DFT results

VNi5Cu2 (I4/mmm) by r2SCAN meta-GGA -> shear modulus of elasticity 90.3 GPa, E 237 GPa, Poisson ratio 0.31, crystal density 9.00 g/cm3, bulk modulus (K) 213 GPa, universal anisotropy index A^U 1.2